Simulation summary

calcium magnesium phosphide (CaMgP) (I4/mmm, tetragonal) | r2SCAN | K/μ 1.23 | longitudinal wave speed c_L 7.07 km/s | v_t 4.41 km/s | Debye-averaged speed of sound 4.86 km/s | Debye temperature (Θ_D) 523 K | minimum lattice thermal conductivity 1.2 W/(m K)
LiSrB3S6 (Cc) | r2SCAN | K/μ 2.35 | longitudinal wave speed c_L 4.21 km/s | v_t 2.19 km/s | Debye-averaged speed of sound 2.46 km/s | Debye temperature (Θ_D) 264 K | minimum lattice thermal conductivity 0.63 W/(m K)